DFT results

[PBE+D4] GaAlAs2 (space group P3m1), (11-20) surface, 8.0 Å film: ionization potential = 5.34 eV
[r²SCAN] NiIrRuPdSi₈ (space group P2/m, no. 10): volume = 14.7 Å³ per atom
[PET-OMat-S (machine-learned potential)] Mg2Zn4S3Te3 (space group P3m1), neutral Te vacancy (site 3 of 3), 36-atom cell, from the pure elements: defect formation energy = 2.87 eV
[GGA-PBE] NiPtGeSi (space group Pmc2₁, no. 26): density of states within about 0.2 eV of the Fermi level = 0.277 states/eV per atom
[GGA-PBEsol] PdAg2ZnAl4 (space group Amm2), (010) surface, 7.4 Å film: surface energy = 1.13 J/m²
[SevenNet-l3i5+D3(BJ) (machine-learned potential)] BiSb3Se2Te4 (space group Pm): lowest optical phonon at the zone centre (negative if imaginary) = 39.73 cm⁻¹
[PBEsol+D3(BJ)] BaSnF4 (space group P4/nmm): volume = 16.3 Å³ per atom
[GGA-PBEsol] pyrite palladium diselenide, (001) surface plane, t_film = 9.3 Å: surface energy = 0.35 J/m²
[r²SCAN] Nb₂LiNaO₆ (space group C2/c, no. 15): energy of formation = -2.72 eV per atom
[r²SCAN] Si2CGe (space group Pmn21), (100) surface, 10.1 Å film: ionization potential = 5.08 eV
[MACE-MPA-0 (machine-learned potential)] AlZnScO₄ (space group R3m, no. 160), (112̄0) surface plane, t_film = 4.8 Å: surface energy = 1.23 J/m²
[GGA-PBEsol] Na6HgSb (space group P-6m2): lattice constant a = 6.863 Å, lattice constant c = 5.443 Å
[PBE0@PBE] Cd2SeTe (space group P3m1), (11-20) surface, 9.1 Å film: calculated smallest direct gap = 2.821 eV
[PET-OMat-S (machine-learned potential)] InSc₅N₆ (space group C2/m, no. 12) (remark: without LO-TO splitting): top optical phonon = 606 cm⁻¹
[PET-OMat-S (machine-learned potential)] Ni (space group Fm-3m), Pt substituting for Ni, 1 in 27: substitution energy = -0.17 eV
[GGA-PBEsol] HfGeSi4N8 (space group P1): mean distance from Hf to its 4 nearest neighbours = 2.000 Å
[GGA-PBE] PbAuY (space group F4̄3m, no. 216): energy of formation = -0.74 eV per atom
[r²SCAN] SnGe₂Si₅ (space group Cm, no. 8): mean distance from Ge to its 4 nearest neighbours = 2.425 Å
[MACE-MPA-0+D3(BJ) (machine-learned potential)] CaCdGeP2 (space group P63mc): volume = 22.7 Å³ per atom
[PET-MAD-S 1.6 (machine-learned potential)] Si₃Ge (space group P4̄m2, no. 115): elastic Debye temperature = 490.2 K
[r²SCAN] NaCdSb (space group Pnma), neutral Cd vacancy, 24-atom cell: calculated widest gap near the Fermi level = 0.512 eV, calculated gap between filled and empty levels = 0.000 eV
[r²SCAN] CrAs (space group Pnma), (100) surface, 5.6 Å film (remark: doubtful: the cells may differ in a second way, such as a distortion that only some of them made, so their differences needn't come from the stated change): density of states within about 0.2 eV of the Fermi level = 0.488 states/eV per atom, spin polarisation near the Fermi level = 95.37 %, largest spin moment on one atom = 3.377 μB
[GGA-PBEsol] WC-type niobium(III) nitride (space group P6̄m2, no. 187), Hᵢ×, simulation box of 36 atoms: density of states within about 0.4 eV of the Fermi level = 0.098 states/eV per atom
[GGA-PBE] Fe₂CrInO₄Cl₄, 2D sheet (remark: not the ground state): density of states within about 0.4 eV of the Fermi level = 0.419 states/eV per atom, spin polarisation near the Fermi level = -21.28 %, largest spin moment on one atom = 3.548 μB, energy of mixing from InCr3O4Cl4 and InFe3O4Cl4 as such sheets = -7.159 meV/atom
[r²SCAN] hexagonal indium mononitride, (101̄0) surface plane, t_film = 9.2 Å: electron affinity = 4.75 eV [observed: InN (P63mc): electron affinity 5.8 eV]
[GGA-PBEsol] CuNi (space group P6̄m2, no. 187), (112̄0) surface plane, t_film = 7.4 Å: mean distance to the nearest neighbour = 2.382 Å, distance between the film's outermost nuclei = 6.124 Å, shortest distance between two atoms = 2.323 Å
[rSCAN] face-centered cubic metallic silver, (110) surface plane, t_film = 8.5 Å (remark: doubtful): density of states within about 0.2 eV of the Fermi level = 0.308 states/eV per atom
[rSCAN] AlN (space group Fm-3m), (001) surface, 6.1 Å film (remark: doubtful: it includes the strain energy of another functional's geometry): surface energy = 1.51 J/m²
[PBE+D3(BJ)] rhombohedral tungsten(IV) sulfide, 2D sheet, 5L: cleavage energy = 0.59 J/m²
[GGA-PBE] Ta₆C₂N (space group P312, no. 149), (112̄0) surface plane, t_film = 10.8 Å: surface energy = 3.45 J/m²
[GGA-PBEsol] eta-Sn₄Au (space group Ccce, no. 68), (001) surface plane, t_film = 6.5 Å: work function = 4.06 eV
[r²SCAN] chalcopyrite AgInSe2 (space group I-42d), (110) surface, 10.9 Å film: ionization potential = 5.89 eV